First-principles data

GFN1-xTB (tight binding) predicts that a 2D slab of MoS2 (biaxial in-plane strain ε = -1.6%) has an E_strain of 5.524 meV/atom and a mean in-plane stress (σ_xx + σ_yy)/2 (negative in compression) of -1.841 N/m.
rev-vdW-DF2 gives WMo3S4Te4 [#156] (-0.75% axial strain in the [11-20] direction) an E_strain of 0.702 meV/atom and a σ (uniaxial, tension positive) of -1.273 GPa.